DFT results

compound; space group; case; functional; remark; result
Ti2FeAuCo2Al2; P-4m2; -1.5% biaxial strain in the (001) plane; SevenNet-l3i5 (machine-learned potential); doubtful: it relaxed to a cell whose proportions differ from the given one's by over 8%; "strain energy per atom 2.257 meV atom⁻¹; mean in-plane stress σ∥ (positive = tensile) -1.706 GPa"
Sb4SSeTe4; -; sheet, +2% uniaxial strain along a shortest lattice vector; CHGNet 0.3.0 (machine-learned potential); -; "strain energy per atom 0.407 meV atom⁻¹; in-plane uniaxial stress (+ tensile, − compressive) 0.203 N/m"
lakargiite (ZrCaO3); -; +0.8% uniaxial deformation along [010]; rigid-ion Morse (force field); -; "strain energy per atom 0.803 meV atom⁻¹; uniaxial stress (+ tensile, − compressive) 2.469 GPa"
Cs2KRbMg2Cd2Sb4; Fmm2; +1.2% uniaxial strain along [100]; DFT (PBEsol); -; "strain energy per atom 0.661 meV atom⁻¹; uniaxial stress (+ tensile, − compressive) 0.514 GPa"
Ga2Cd2O5; R3m, rhombohedral; shear strain of +1.8% between the [0001] and [11-20] directions; PET-OMat-S (machine-learned potential); -; "strain energy per atom 0.383 meV atom⁻¹; tangential stress 0.492 GPa"
RuMo2Nb3; Cmmm, orthorhombic; +1.5% (001) biaxial strain; PET-OMAD-S (machine-learned potential); -; "strain energy per atom 9.043 meV atom⁻¹; mean in-plane stress σ∥ (positive = tensile) 5.941 GPa"
Ga2S2Te; I41md; +1% uniaxial strain along [100]; DFT (r2SCAN); -; "strain energy per atom 0.421 meV atom⁻¹; uniaxial stress (+ tensile, − compressive) 0.599 GPa"
Ag5Pd4; Immm, orthorhombic; -1.5% (100) biaxial strain; DFT (PBEsol); doubtful; strain energy per atom 5.193 meV atom⁻¹
Lu3AlO6; Cmc21; +2.4% biaxial strain in the (100) plane; DFT (PBEsol); -; "strain energy per atom 13.71 meV atom⁻¹; mean in-plane stress σ∥ (positive = tensile) 7.702 GPa"
Zn7HgSe7Te; P3m1; +1% uniaxial strain along [0001]; Stillinger-Weber (force field); -; "strain energy per atom 0.586 meV atom⁻¹; uniaxial stress (+ tensile, − compressive) 0.785 GPa"
AgPt2Ru3; Cm, monoclinic; +1% (001) biaxial strain; PET-OMAD-S (machine-learned potential); -; "strain energy per atom 4.037 meV atom⁻¹; mean in-plane stress σ∥ (positive = tensile) 4.359 GPa"
IrSbTe; P213; +2% biaxial strain in the (111) plane; DFT (PBEsol); doubtful: two programs disagree under PBEsol; strain energy per atom 13.14 meV atom⁻¹
PtCo6Rh; P4/mmm, tetragonal; -4.5% (100) biaxial strain; DFT (PBEsol); doubtful; strain energy per atom 51.82 meV atom⁻¹
ordered GaSe0.5S0.5; Cm, monoclinic; -2% uniaxial deformation along [100]; r2SCAN+D3(BJ); -; "strain energy per atom 1.731 meV atom⁻¹; uniaxial stress (+ tensile, − compressive) -1.313 GPa"
InCo2MnN; P4/mmm, tetragonal; +1.6% [001] uniaxial strain, lateral dimensions fixed; DFT (r2SCAN); doubtful; "strain energy per atom 3.281 meV atom⁻¹; uniaxial stress (+ tensile, − compressive) 5.465 GPa"
CuAg4Co3; P2/m, monoclinic; +1% (001) biaxial strain; PET-OMat-S (machine-learned potential); -; "strain energy per atom 1.683 meV atom⁻¹; mean in-plane stress σ∥ (positive = tensile) 1.797 GPa"
Mg4SiGe3P2As6; P1, triclinic; +1.5% [001] uniaxial strain, lateral dimensions fixed; PET-OMat-S (machine-learned potential); -; "strain energy per atom 1.584 meV atom⁻¹; uniaxial stress (+ tensile, − compressive) 1.390 GPa"
KCaNb2O6; Cmmm; +1.5% shear strain between [010] and [001]; SevenNet-0 (machine-learned potential); -; "strain energy per atom 0.541 meV atom⁻¹; tangential stress 0.879 GPa"
Mg3MoN4; Pmn21; +1.5% biaxial strain in the (010) plane, other dimensions held; DFT (PBEsol); -; "strain energy per atom 4.534 meV atom⁻¹; mean in-plane stress σ∥ (positive = tensile) 3.883 GPa"
SnPb4Se3Te2; I4mm, tetragonal; +2% equibiaxial strain in (001), other strain components zero; DFT (PBEsol); -; "strain energy per atom 9.545 meV atom⁻¹; mean in-plane stress σ∥ (positive = tensile) 2.425 GPa"
monoclinic AgSbS2; C2/c, monoclinic; +2.4% (100) biaxial strain; PET-OMat-S (machine-learned potential); -; "strain energy per atom 2.244 meV atom⁻¹; mean in-plane stress σ∥ (positive = tensile) 0.565 GPa"
Ca3SiO; Imma, orthorhombic; -1% uniaxial deformation along [100]; DFT (r2SCAN); -; "strain energy per atom 0.925 meV atom⁻¹; uniaxial stress (+ tensile, − compressive) -1.306 GPa"
SnGeBi4Se8; -; sheet, strained +1% along both in-plane axes; rev-vdW-DF2; -; "strain energy per atom 1.276 meV atom⁻¹; avg. in-plane σ2D (tension > 0) 1.067 N/m"
Fe3YBa2O8; P4/mmm, tetragonal; -2.25% (100) biaxial strain; CHGNet 0.3.0 (machine-learned potential); -; "strain energy per atom 5.729 meV atom⁻¹; mean in-plane stress σ∥ (positive = tensile) -3.037 GPa"
CuH; P63mc; +2.4% biaxial strain in the (0001) plane; SevenNet-l3i5+D3(BJ) (machine-learned potential); -; "strain energy per atom 3.757 meV atom⁻¹; mean in-plane stress σ∥ (positive = tensile) 3.318 GPa"
NbYPb2O6; C2/m, monoclinic; +2.4% equibiaxial strain in (001), other strain components zero; DFT (PBEsol); doubtful: two programs disagree under PBEsol; strain energy per atom 15.01 meV atom⁻¹
CoRb2F6; Fm-3m, cubic; -1.2% uniaxial deformation along [001]; DFT (PBEsol); doubtful; "strain energy per atom 0.133 meV atom⁻¹; uniaxial stress (+ tensile, − compressive) -0.240 GPa"
ordered SnSe0.75Te0.25; Cmmm, orthorhombic; +2.4% (010) biaxial strain; DFT (r2SCAN); -; "strain energy per atom 12.70 meV atom⁻¹; mean in-plane stress σ∥ (positive = tensile) 2.840 GPa"
Sn3SeTe2; P-3m1, trigonal; +1% [0001] uniaxial strain, lateral dimensions fixed; DFT (PBEsol); -; "strain energy per atom 0.623 meV atom⁻¹; uniaxial stress (+ tensile, − compressive) 0.700 GPa"
ordered Zr0.25Ti0.75Se3; Cm, monoclinic; -0.5% uniaxial deformation along [100]; r2SCAN+D3(BJ); -; "strain energy per atom 0.218 meV atom⁻¹; uniaxial stress (+ tensile, − compressive) -0.496 GPa"
NiBiO3; R3c, rhombohedral; -1% uniaxial deformation along [0001]; GAM; -; "strain energy per atom 0.509 meV atom⁻¹; uniaxial stress (+ tensile, − compressive) -1.033 GPa"
Cu3AsS4; P-43m, cubic; -1% (111) biaxial strain; PET-MAD-S 1.6 (machine-learned potential); -; "strain energy per atom 1.571 meV atom⁻¹; mean in-plane stress σ∥ (positive = tensile) -1.464 GPa"